(111) face of bare copper, ordered monolayer of the alcohol C4H10O (R-OH → RO* + ½ H2, R = butyl), 4.55 molecules per nm², 1 per cell by rev-vdW-DF2 (remark: this kind of calculation missed its lab check; such changes were mostly too negative) → change in work function after coating (Δφ) -1.65 eV